DFT results

Zr2Ir2InAl (No. 187) by HSE06 (remark: doubtful: it includes the strain energy of another functional's geometry) → E_f -0.77 eV atom⁻¹
LiMnIrO6 (No. 163) by PBEsol (remark: doubtful) → E_f -1.20 eV atom⁻¹
In6PBi2Sb3 (No. 8) by LDA (remark: doubtful: it includes the strain energy of another functional's geometry) → E_f -0.02 eV atom⁻¹
MgZn2SeTe2 (No. 71) by r²SCAN → E_f -0.55 eV atom⁻¹
CoAu4Mg3 (No. 139) by BEEF-vdW → E_f -0.34 eV atom⁻¹
PdHgCu3 (C2/c) by r²SCAN → E_f -0.01 eV atom⁻¹
HfZrVSe6 (No. 156) by PBEsol → E_f -0.81 eV atom⁻¹
PNO2F6 (No. 12) by mBEEF (remark: doubtful: it includes the strain energy of another functional's geometry) → E_f -1.89 eV atom⁻¹
WV3O8 (No. 65) by LDA (remark: doubtful: it includes the strain energy of another functional's geometry) → E_f -2.73 eV atom⁻¹
Mo2Re2S7Te (Pm) by LDA → E_f -0.83 eV atom⁻¹
SrRuO3 (No. 74) by PBEsol → E_f -1.89 eV atom⁻¹
ScAuLiAl (No. 216) by HSE06 → E_f -0.71 eV atom⁻¹
RbKSe5 (Cm) by vdW-DF-C09 → E_f -0.69 eV atom⁻¹
In6Rh2Pt (No. 164) by SCAN (remark: doubtful: it includes the strain energy of another functional's geometry) → E_f -0.32 eV atom⁻¹
Rb4BeAsP (No. 8) by r²SCAN → E_f -0.52 eV atom⁻¹
MgBi2O6 (No. 162) by LDA (remark: doubtful: it includes the strain energy of another functional's geometry) → E_f -1.49 eV atom⁻¹
Ge5S2Se2Te (C2/m) by r²SCAN → E_f -0.09 eV atom⁻¹
PuGe3 (No. 123) by r²SCAN → E_f -0.42 eV atom⁻¹
FePtPdNi (No. 119) by SOGGA → E_f -0.12 eV atom⁻¹
ordered InP0.6As0.4 (No. 5) by LDA (remark: doubtful: it includes the strain energy of another functional's geometry) → E_f -0.21 eV atom⁻¹
PtCu (Cmmm) by PBEsol → E_f -0.10 eV atom⁻¹
Pt3Tl2SeS (No. 160) by LDA (remark: doubtful: it includes the strain energy of another functional's geometry) → E_f -0.25 eV atom⁻¹
Mn4CoRh7Al4 (No. 215) by PBEsol → E_f -0.60 eV atom⁻¹
C4H10N4O2 (No. 14) by r²SCAN+D3(BJ) → E_f -0.25 eV atom⁻¹